Simulation summary

| formula | symmetry | method | remark | onset of direct absorption at 1 per μm [eV] | calculated onset above band gap [eV] | onset of direct absorption at 10 per μm [eV] | direct absorption at 589 nm [per μm] | efficiency of an ideal solar cell 0.5 μm thick by direct absorption [%] |
|---|---|---|---|---|---|---|---|---|
| rubidium hexafluorozirconate (Rb2ZrF6) | P-3m1 | r2SCAN shifted to the HSE06 gap | - | 9.26 | 0.12 | 9.34 | 0.00 | 0.0 |
| LiCuBr2 | I-42d | r2SCAN shifted to the HSE06 gap | - | 3.57 | 0.08 | 5.26 | 0.00 | 1.0 |
| AlNiLa3S7 | P6_3 | r2SCAN shifted to the HSE06 gap | - | 3.08 | 0.10 | 3.15 | 0.00 | 3.3 |
| InCdRbF6 | Imma | r2SCAN shifted to the HSE06 gap | - | 6.64 | 1.27 | 7.23 | 0.00 | 0.0 |
| TcNa2CsO4 | I-42m | r2SCAN shifted to the HSE06 gap | - | 2.98 | 0.31 | 3.23 | 0.00 | 4.2 |
| C16H20N2O6 | P-1 | r2SCAN+rVV10 shifted to the HSE06 gap | - | 4.42 | 0.02 | 4.42 | 0.00 | 0.0 |
| ZnCs2Te2 | Ibam | r2SCAN+rVV10 shifted to the HSE06 gap | - | 3.20 | 0.17 | 3.48 | 0.00 | 2.7 |
| indium fluoride (InF3) | Cmcm | r2SCAN shifted to the HSE06 gap | - | 6.90 | 0.43 | 7.30 | 0.00 | 0.0 |
| C2H5Cd2N5O8S2 | P-1 | r2SCAN+rVV10 shifted to the HSE06 gap | - | 5.71 | 1.54 | 5.91 | 0.00 | 0.0 |
| CoRa2B6O12 | R-3 | r2SCAN+U shifted to the HSE06 gap | - | 6.15 | 1.14 | 7.51 | 0.00 | 0.0 |
| GaSrCsS3 | Cmcm | r2SCAN+rVV10 shifted to the HSE06 gap | - | 2.97 | 0.15 | 4.92 | 0.00 | 4.5 |
| NaNdS2O8 | P-1 | r2SCAN shifted to the HSE06 gap | 4f levels left out | 7.70 | 0.17 | 8.21 | 0.00 | 0.0 |
| VLiRb2O4 | Cmc2_1 | r2SCAN shifted to the HSE06 gap | - | 5.68 | 0.06 | 5.77 | 0.00 | 0.0 |
| C13H11BrO5 | P-1 | r2SCAN+rVV10 shifted to the HSE06 gap | - | 3.37 | 0.06 | 3.41 | 0.00 | 1.6 |
| LiAuO2 | I4122 | r2SCAN shifted to the HSE06 gap | - | 3.32 | 0.08 | 3.84 | 0.00 | 2.1 |
| strontium gallate (SrGa2O4) | Ama2 | r2SCAN shifted to the HSE06 gap | - | 4.72 | 0.19 | 5.37 | 0.00 | 0.0 |